Simulation summary

When a C atom (in C4H10N; bonded to 2 H, N and C; one of 2 alike) of the adsorbed product of the step SiH2(NEt2)2 → SiH2(NEt2)* + NEt2* on bare monoclinic HfO2(-111) (coverage 0.76 per nm²) is calculated with r²SCAN ΔSCF on r²SCAN+rVV10 geometries (remark: its lab check passed, but had no case like this; the product may have lower forms), the E$_B$(C 1s) (adsorbate-free surface E$_{vac}$ = 0, calibrated to one experimental line) is 289.83 eV.

When a C atom (in C4H12NSi; bonded to 3 H and N; C-N 1.47 Å) of reacted SiMe2(NMe2)2 (split into C4H12NSi (on Ta) and C2H6N (on Ta)) on bare θ-TaN(0001), ending in Ta (surface concentration Γ = 1.12 nm⁻²) is calculated with PBEsol ΔSCF on r²SCAN+rVV10 geometries (remark: its lab check passed, but had no case like this; the surface is metastable, as it has a lower form; other products may be lower), the C 1s binding energy (referenced to the Fermi level, calibrated to one measured line) is 285.53 eV.